Calculated properties

We ran LDA on monoclinic Bi8Se5Cl (Cm, #8) (near configuration) and found that its calculated occupied-unoccupied gap is 0.000 eV. When kesterite-type Cu2ZnSnSe4 is calculated with B1WC, the calculated occupied-unoccupied gap is 0.656 eV.